Task: estimate the PBEsol result for a (100)-oriented surface of TaV<sub>5</sub>C<sub>4</sub> in C2/m (slab thickness = 12.3 Å).
Answer: work function φ 4.5 eV

Q: What does PBEsol give for a (110) film of TiV<sub>5</sub> (~14 Å slab cut parallel to {211} of the cubic parent structure, with Cr occupying the outermost V sites)?
A: The work function φ is 4.4 eV.

Task: estimate the optPBE-vdW result for the (110) surface of Sc6As2S in C2/m (3.5 Å film).
Answer: work function φ 3.2 eV

Task: estimate the r2SCAN result for a (110)-oriented surface of Mn<sub>4</sub>FeNi<sub>5</sub> in C2/m (slab thickness = 7.7 Å).
Answer: work function φ 4.2 eV

Q: What does r2SCAN give for a (100) film of Mo<sub>2</sub>CoB<sub>2</sub> (ca. 11 Å thick, outermost cobalt exchanged for nickel)?
A: The work function φ is 4.4 eV.

Q: What does r2SCAN give for a (101)-oriented surface of LaRhAsF in P4/nmm (slab thickness = 10.9 Å)?
A: The work function φ is 2.5 eV.

Task: estimate the r2SCAN+rVV10 result for a (11-20)-oriented surface of LaAuCu<sub>2</sub> in R3m (slab thickness = 8.6 Å).
Answer: work function φ 3.7 eV

Task: estimate the PBEsol result for a (100)-oriented surface of FePt<sub>2</sub>Ni<sub>8</sub> in C2/m (slab thickness = 12.3 Å).
Answer: work function φ 5.0 eV

Q: What does HISS give for a (11-20)-oriented surface of LaZrNi<sub>2</sub>Ge<sub>2</sub> in P-3m1 (slab thickness = 6.3 Å)?
A: The work function φ is 4.0 eV.

Task: estimate the r2SCAN result for a (100) film of Co3Pt4Ni2 (about 8 Å thick (on the ordered crystal's own axes), with Al for the outermost Pt).
Answer: work function φ 4.3 eV

Q: What does r2SCAN+SOC give for a (100)-oriented surface of Mg<sub>2</sub>YAu<sub>2</sub> in I4/mmm (slab thickness = 4.0 Å)?
A: The work function φ is 3.7 eV.

Task: estimate the optPBE-vdW result for a (10-10)-oriented surface of FeIrGa in P-62m (slab thickness = 16.4 Å).
Answer: work function φ 5.0 eV

Task: estimate the vdW-DF3-opt2 result for a (010)-oriented surface of Zr<sub>2</sub>ZnSi in Amm2 (slab thickness = 9.5 Å).
Answer: work function φ 4.0 eV

Task: estimate the HSE06 result for a (11-20)-oriented surface of Ba<sub>2</sub>RhNi in R3m (slab thickness = 4.2 Å).
Answer: work function φ 2.4 eV

Q: What does PBEsol give for a (100)-oriented surface of Hf<sub>4</sub>TiC<sub>5</sub> in I4/m (slab thickness = 3.6 Å)?
A: The work function φ is 3.7 eV.

Task: estimate the r2SCAN result for a (100)-oriented surface of CeRuAsO in P4/nmm (slab thickness = 4.1 Å) (remark: doubtful).
Answer: work function φ 4.2 eV

Q: What does r2SCAN+rVV10 give for a (100)-oriented surface of BaIrNiAs<sub>2</sub> in I-4m2 (slab thickness = 4.0 Å)?
A: The work function φ is 4.4 eV.

Q: What does HSE06 give for a (11-20) film of dimolybdenum carbide (≈10-Å-thick layer)?
A: The work function φ is 4.0 eV.

Q: What does r2SCAN give for the (010) surface of Ba2SrAg in Pnma (5.5 Å film)?
A: The work function φ is 2.3 eV.

Q: What does HSEsol give for a (11-20)-oriented surface of Bi<sub>2</sub>SbTe in R-3m (slab thickness = 11.5 Å) (remark: doubtful)?
A: The work function φ is 4.4 eV.

Task: estimate the r2SCAN result for a (110)-oriented surface of Ca<sub>2</sub>LaRh in Cmcm (slab thickness = 11.2 Å).
Answer: work function φ 2.8 eV

Task: estimate the HSE12s result for a (110)-oriented surface of HfPd<sub>2</sub>Ag in P4/mmm (slab thickness = 7.2 Å).
Answer: work function φ 4.3 eV

Q: What does TASK give for a (100)-oriented surface of FeCoPd<sub>2</sub> in I4/mmm (slab thickness = 7.5 Å)?
A: The work function φ is 4.1 eV.

Task: estimate the r2SCAN result for a (110) film of yttrium disilicide (ca. 8 Å thick, outermost yttrium exchanged for scandium).
Answer: work function φ 4.0 eV

Q: What does HSE06 give for a (100) film of MgZrSb (around 11 Å in thickness, indices relative to the ordered structure's axes, outermost Mg exchanged for Zn)?
A: The work function φ is 4.0 eV.

Task: estimate the MS-PBEl result for a (001) film of Ba3Sr (about 14 Å thick ({110} on the underlying cubic axes), with Hg for the outermost Ba).
Answer: work function φ 2.5 eV

Q: What does r2SCAN give for a (100)-oriented surface of AuCu<sub>2</sub>In<sub>4</sub> in C2/m (slab thickness = 10.7 Å)?
A: The work function φ is 4.3 eV.

Task: estimate the WC result for a (110)-oriented surface of RhIr<sub>2</sub>Te<sub>6</sub> in C2/m (slab thickness = 7.9 Å).
Answer: work function φ 5.0 eV

Task: estimate the LDA result for a (10-11)-oriented surface of Ca<sub>4</sub>Ga<sub>2</sub>Al in R-3m (slab thickness = 13.1 Å).
Answer: work function φ 3.1 eV

Q: What does HSE06 give for a (010)-oriented surface of Nb<sub>3</sub>WMo<sub>2</sub> in Cm (slab thickness = 9.6 Å)?
A: The work function φ is 3.8 eV.

Task: estimate the r2SCAN result for a (11-20)-oriented surface of MgScCu<sub>2</sub>Ga<sub>2</sub> in P-3m1 (slab thickness = 6.4 Å).
Answer: work function φ 4.4 eV

Task: estimate the PBEsol result for the (110) surface of Pt3Cu2 in P4/m (17.2 Å film).
Answer: work function φ 5.0 eV